Simulation summary

crystal & case & method & result \\
\hline
gaseous RuMe(CO)2⁺ & singlet, cation of: dicarbonyl(methyl)ruthenium & ωB97X-D3(BJ) & Hirshfeld atomic charge of Ru 0.67 e; Hirshfeld charge on the CH₃ ligand 0.06 e; stockholder (Hirshfeld) charge on each carbon monoxide ligand 0.14 e \\
gaseous Ru(C4H6)(CO)2 & name: (butadiene)dicarbonylruthenium & ωB97X-D3(BJ) & Hirshfeld atomic charge of Ru 0.31 e; Hirshfeld charge on the butadiene ligand -0.15 e; stockholder (Hirshfeld) charge on each carbon monoxide ligand -0.08 e \\